DFT results

PdAg₂GaF₆ in P1̄, no. 2 / DFT-PBEsol (remark: without LO-TO splitting) / highest zone-center phonon frequency 529 cm-1
Zr2Si in I4/mcm, Ag substituting for Si, 1 in 8 / DFT-r2SCAN / lattice constant a 6.634 Å / lattice constant c 5.359 Å / mean distance from the doped site to its 10 nearest neighbours 2.858 Å / change in volume per atom 1.313 %
Zr₂PtGe in P2₁/m, no. 11, (010) surface plane, film 7.8 angstroms in thickness / HISS+SOC / density of states within about 0.2 eV of the Fermi level 0.452 states/eV per atom
Sc₂As₂STe₅, 2D form / DFT-r2SCAN / mean distance to the nearest neighbour 2.644 Å / height between the outermost atoms 7.019 Å / lattice constant a 3.975 Å / lattice constant b 7.123 Å / mean distance from As to its 6 nearest neighbours 2.988 Å
Zr₂N₂O in I4/mmm, no. 139, (100) surface plane, film 6.0 angstroms in thickness / DFT-HSE06 / calculated band gap 3.44 eV
Ti2Ni2Cu2InAl in P-4m2, neutral Ti vacancy (14-fold site), 32-atom cell, from the pure elements / DFT-HSE06 (remark: doubtful: it includes the strain energy of another functional's geometry) / formation energy 2.22 eV
HfPdAs in P6̄2m, no. 189 / DFT-HSE06 / density of states within about 0.2 eV of the Fermi level 0.516 states/eV per atom
Ti₅Ga₃ in I4/mcm, no. 140, (101) surface plane, film 11.1 angstroms in thickness / DFT-r2SCAN (remark: doubtful) / calculated band gap 0.00 eV